Simulation summary

Crystal; System; Functional; Remark; Electric quadrupole coupling constant C_Q of the O-17 nucleus [MHz]
InGaZnO4 in the amorphous phase; O atom (bonded to 1 In and 2 Ga at 1.83 to 2.15 Å), quenched sample no. 6, free of defects; r²SCAN with semicore states; "such values missed their lab check; a learned potential made the glass"; 5.44